Within r²SCAN, Cu6AlSn (space group Pmm2) is found to have a C44 of 47.2 GPa, a C55 of 55.9 GPa and a C66 of 60.4 GPa.